{"compound": "Sc2CoSiGe", "space_group": "C2/m", "system": "(010) surface, 5.9 Å film", "method": "GAM", "calculated band-gap energy [eV]": 0.00}
{"compound": "UFe2P2", "space_group": "I4/mmm", "method": "PBEsol+SOC", "calculated band-gap energy [eV]": 0.00}
{"compound": "intermetallic RhCo3Ag2", "space_group": "P1", "method": "DFT-HSE06", "calculated band-gap energy [eV]": 0.00}
{"compound": "(100) AlB2As3 surface", "space_group": "I-4m2", "system": "film 5.3 angstroms in thickness", "method": "DFT-PBEsol", "calculated band-gap energy [eV]": 0.00}
{"compound": "Na2UI6 (sodium uranium iodide)", "space_group": "R-3", "method": "HSEsol", "calculated band-gap energy [eV]": 2.30}
{"compound": "Ca3TaN3", "space_group": "Cmcm", "system": "(001) surface, 12.7 Å film", "method": "HISS", "calculated band-gap energy [eV]": 0.68}
{"compound": "intermetallic Ir4CoAl5", "space_group": "P4/mmm", "method": "DFT-HSE06", "calculated band-gap energy [eV]": 0.00}
{"compound": "(100) Pb5Se2Te3 surface", "space_group": "I4/mmm", "system": "film 4.5 angstroms in thickness", "method": "DFT (LDA)", "calculated band-gap energy [eV]": 1.08}